DFT results

LaIn3 [Pm-3m] was studied in r²SCAN, where its phonon-limited resistivity at 300 K along the best direction in r2SCAN, with any correction for spin-orbit coupling equals 18.19 μΩ cm.